{"compound": "amorphous SiO2 with 4.1 Si-CH3 groups/nm²", "system": "C atom (in a molecule with no bond to the surface; bonded to 4 C) of intact adsorbed dicobalt hexacarbonyl tert-butylacetylene, at a coverage of 0.69/nm²", "method": "r²SCAN ΔSCF on r²SCAN+rVV10 geometries", "remark": "its lab check passed, but had no case like this; one small patch, and a learned potential made the glass", "EB(C 1s) (adsorbate-free surface E_vac = 0, calibrated to one experimental line) [eV]": 290.22}
{"compound": "Cl/Si(100)-(2×1) (1 ML, one Cl per dimer atom)", "system": "C atom (in C4H10Al; bonded to 3 H and C; one of 2 alike) of reacted AlEt3 (split into C4H10AlCl (with Cl from the slab, with no bond to the surface) and C2H5 (on Si)), at a coverage of 0.85/nm²", "method": "HSE06 ΔSCF on r²SCAN+rVV10 geometries", "remark": "its lab check passed, but had no case like this; other products may be lower", "EB(C 1s) (adsorbate-free surface E_vac = 0, calibrated to one experimental line) [eV]": 289.45}
{"compound": "bare (-111) surface of monoclinic HfO2", "system": "C atom (bonded to 3 H and Al) of intact adsorbed AlMe2Cl, at a coverage of 0.76/nm²", "method": "HSE06 ΔSCF on r²SCAN+rVV10 geometries", "remark": "its lab check passed, but had no case like this", "EB(C 1s) (adsorbate-free surface E_vac = 0, calibrated to one experimental line) [eV]": 288.51}
{"compound": "Ru(0001), with a quarter layer of O in hcp hollows (2×2)", "system": "C atom (bonded to H, O and C, and to Ru of the surface) of intact adsorbed butanal, coverage 0.99 per nm²", "method": "r²SCAN ΔSCF on r²SCAN+rVV10 geometries", "remark": "its lab check passed, but had no case like this", "Fermi-referenced C 1s XPS binding energy calibrated to a single measured peak [eV]": 284.49}
{"compound": "bare Ir(111) surface", "system": "C atom (bonded to 3 H and C; C-C 1.53 Å) of intact adsorbed AlEt3, at a coverage of 0.98/nm²", "method": "RPBE ΔSCF on r²SCAN+rVV10 geometries", "remark": "its lab check passed, but had no case like this; partly dissociated, with a bond stretched by over 18%", "Fermi-referenced C 1s XPS binding energy calibrated to a single measured peak [eV]": 284.13}
{"compound": "bare Mo(110) surface", "system": "C atom (in C5H4; bonded to H and 2 C, and to 2 Mo of the surface; one of 2 alike) of the adsorbed product of the step C5H5* → C5H4* + H* (earlier: Cp is adsorbed alone), at a coverage of 0.89/nm²", "method": "PBEsol ΔSCF on r²SCAN+rVV10 geometries", "remark": "its lab check passed, but had no case like this; the product may have lower forms", "Fermi-referenced C 1s XPS binding energy calibrated to a single measured peak [eV]": 284.76}